DFT results

a-Ge<sub>30</sub>Sb<sub>16</sub>Te<sub>48</sub>Se<sub>6</sub> by r2SCAN+rVV10 (remark: a learned potential made the glass; its conductivities tend to be high) => amorphous limit of thermal conductivity (Cahill–Pohl) at room temperature 0.28 W/(m·K), Cahill-Pohl lower limit to the thermal conductivity at high T 0.28 W/(m·K), longitudinal speed of sound 2.44 km s⁻¹, shear-wave velocity V<sub>S</sub> 1.33 km s⁻¹
amorphous 78.8ZnO–15.2In<sub>2</sub>O<sub>3</sub>–6.1Al<sub>2</sub>O<sub>3</sub> (mol%) by r2SCAN+rVV10 (remark: a learned potential made the glass) => amorphous limit of thermal conductivity (Cahill–Pohl) at room temperature 0.95 W/(m·K), Cahill-Pohl lower limit to the thermal conductivity at high T 1.1 W/(m·K), longitudinal speed of sound 5.22 km s⁻¹, shear-wave velocity V<sub>S</sub> 2.55 km s⁻¹